Calculated properties

Crystal, Symmetry, System, Functional, Remark, Result
orthorhombic CaY2O4, "Pnma, no. 62", point defect V_O, "r2SCAN, against HSE06's band edges", -, "O vacancy's donor level below the conduction-band bottom 1.13 eV; defect's deepest level, from the nearer band edge 1.83 eV"
CaNdScO4, Pnma, O vacancy, "r2SCAN, against HSE06's band edges", 4f levels left out, "O vacancy's donor level below the conduction-band bottom 0.59 eV; defect's deepest level, from the nearer band edge 1.54 eV"
monoclinic Hf3SnO8, "P2, no. 3", point defect V_O, "r2SCAN, against HSE06's band edges", -, "O vacancy's donor level below the conduction-band bottom 2.74 eV; defect's deepest level, from the nearer band edge 2.74 eV"
cubic BaZrO3, Pm-3m, O vacancy, "r2SCAN, against HSE06's band edges", -, "O vacancy's donor level below the conduction-band bottom 0.42 eV; defect's deepest level, from the nearer band edge 1.27 eV"
ordered inverse spinel Mg2TiO4, -, point defect V_O, "r2SCAN, against HSE06's band edges", -, "O vacancy's donor level below the conduction-band bottom 1.16 eV; defect's deepest level, from the nearer band edge 1.49 eV"
orthorhombic CaTbScO4, "Pnma, no. 62", point defect V_O, "r2SCAN, against HSE06's band edges", 4f levels left out, O vacancy's donor level below the conduction-band bottom 0.78 eV
hexagonal delafossite CuScO2, -, point defect V_O, "r2SCAN, against HSE06's band edges", -, "O vacancy's donor level below the conduction-band bottom 2.50 eV; defect's deepest level, from the nearer band edge 1.17 eV; defect's acceptor level, above the valence-band top 2.95 eV"
monoclinic ScAlO3, "C2/m, no. 12", point defect V_O, "r2SCAN, against HSE06's band edges", -, O vacancy's donor level below the conduction-band bottom 2.68 eV